Calculated properties

compound & space group & case & functional & remark & substitution energy [eV] \\
\hline
Ta3Nb3C2B4 & P-3m1 & O substituting for C, 1 in 6 & SevenNet-l3i5 (machine-learned potential) & - & -1.47 \\
CuCaP & P6$_3$/mmc, #194 & Pb-for-Cu substitution, substituted fraction x = 1/8 & DFT (LDA) & doubtful: it includes the strain energy of another functional's geometry & 2.48 \\
W2SeTe3 & P3m1 & Sb substituting for Te (site 3 of 3), 1 in 12 & DFT (r2SCAN) & doubtful: it includes the strain energy of another functional's geometry & 1.28 \\
In$_2$CS & P3m1, #156 & Ti-for-In substitution (4-fold site), ε$_{biaxial}$ = +1%, strain plane (0001) in the ordered-cell basis, doping level 1/18 & DFT (r2SCAN) & - & -1.06 \\
MgHgSe$_2$ & P6$_3$mc, #186 & Te-for-Se substitution (next to 1 Hg and 3 Mg), substituted fraction x = 1/16 & PBEsol+D3 & doubtful: it includes the strain energy of another functional's geometry & 0.84 \\
Ge$_2$SiN$_4$ & I$\bar{4}$2d, #122 & In-for-Ge substitution, substituted fraction x = 1/8 & DFT (r2SCAN) & - & 2.16 \\
Ge2Si & Pmn21 & Sb substituting for Ge (next to 3 Ge and 1 Si), 1 in 16 & DFT (LDA) & doubtful & 0.88 \\
CaF2-type CoSi$_2$ & - & Al-for-Si substitution, substituted fraction x = 1/16 & rev-vdW-DF2 & doubtful: it includes the strain energy of another functional's geometry & -0.08 \\
Mo$_2$WNbS$_8$ & P1, #1 & Bi-for-S substitution (site 6 of 8), substituted fraction x = 1/16 & PBE+D3(BJ) & - & 2.12 \\
H$_4$NF & P6$_3$mc, #186 & S-for-N substitution, substituted fraction x = 1/6 & PET-OMat-S (machine-learned potential) & - & 3.34 \\
GeSiO4 & P-421m & Ga substituting for Ge, 1 in 4 & revTPSS & doubtful: it includes the strain energy of another functional's geometry & 1.08 \\
PdNiSi2 & P21/m & Pt substituting for Pd, 1 in 8 & PET-OMAD-S (machine-learned potential) & - & -0.33 \\
AlRe$_3$ & Cmcm, #63 & Ga-for-Al substitution, substituted fraction x = 1/6 & PET-OMAD-S (machine-learned potential) & - & 0.28 \\
Sn$_4$PbSeTe$_4$ & Fmm2, #42 & Bi-for-Te substitution (site 2 of 4), substituted fraction x = 1/12 & DFT (LDA) & doubtful: it includes the strain energy of another functional's geometry & 1.17 \\
WSiC$_2$ & P6$_3$mc, #186 & Ga-for-Si substitution, substituted fraction x = 1/8 & DFT (PBE) & - & 1.05 \\
ZnMg$_3$O$_4$ & Pm$\bar{3}$m, #221 & In-for-Mg substitution, substituted fraction x = 1/12 & PW91 & doubtful: it includes the strain energy of another functional's geometry & 5.06 \\
Sn$_2$S$_2$SeTe & P3m1, #156 & Bi-for-Te substitution, ε$_{biaxial}$ = -0.75%, strain plane (0001) in the ordered-cell basis, doping level 1/4 & PBE+D3 & - & -0.30 \\
GaInSc$_2$O$_6$ & Cm, #8 & N-for-O substitution (next to 1 Ga), substituted fraction x = 1/18 & DFT (PBE) & doubtful & 5.05 \\
CaCN$_2$ & R$\bar{3}$m, #166 & B-for-C substitution, substituted fraction x = 1/8 & DFT (r2SCAN) & - & 1.12 \\
H$_2$CdO$_2$ & P$\bar{3}$m1, #164 & Ag-for-Cd substitution, ε$_{biaxial}$ = +1%, strain plane (0001) in the ordered-cell basis, doping level 1/6 & PET-OMat-S (machine-learned potential) & doubtful: it includes the strain energy of another functional's geometry & 2.72 \\
B1 CrN & - & Zr-for-Cr substitution, substituted fraction x = 1/16 & DFT (PBEsol) & not the ground state & -2.66 \\
Cd3S2Se & P3m1 & Cl substituting for S (site 2 of 2), 1 in 8 & BLYP & - & 0.07 \\
SiGe & P-6m2 & Bi substituting for Ge, under +0.8% of biaxial strain in the (0001) plane, 1 in 18 & SevenNet-l3i5 (machine-learned potential) & - & 1.20 \\
Al$_9$NbTa$_2$ & Fmmm, #69 & W-for-Ta substitution, substituted fraction x = 1/6 & DFT (PBE) & - & 0.75 \\
Ni$_2$Co$_3$Si$_{10}$ & C2/m, #12 & Fe-for-Co substitution (site 2 of 2), substituted fraction x = 1/6 & PET-OMat-S (machine-learned potential) & - & 0.53 \\
Ag2Se & P212121 & Bi substituting for Se, 1 in 8 & SCAN & doubtful: it includes the strain energy of another functional's geometry & 1.18 \\
FeSi-type RuGe & - & Sb-for-Ge substitution, substituted fraction x = 1/16 & PET-OMAD-S (machine-learned potential) & - & 0.89 \\
sillimanite (Al$_2$SiO$_5$) & Pnma, #62 & In-for-Al substitution (4-fold site), substituted fraction x = 1/8 & SevenNet-0 (machine-learned potential) & - & 4.84 \\
CSi$_3$ & R3m, #160 & In-for-Si substitution (next to 3 C), substituted fraction x = 1/21 & revPBE & doubtful: it includes the strain energy of another functional's geometry & -0.39 \\
HfSeS & P3m1, #156 & Ga-for-Hf substitution (site 1 of 2), substituted fraction x = 1/8 & DFT (r2SCAN) & doubtful: it includes the strain energy of another functional's geometry & 4.58 \\
Ga$_4$Se$_3$S & P3m1, #156 & Zn-for-Ga substitution (site 3 of 4), substituted fraction x = 1/16 & PBE+D3(BJ) & doubtful & 0.73 \\
Ti$_2$SrBaO$_6$ & Cm, #8 & Ca-for-Ba substitution, substituted fraction x = 1/4 & AM05 & doubtful: it includes the strain energy of another functional's geometry & 0.20 \\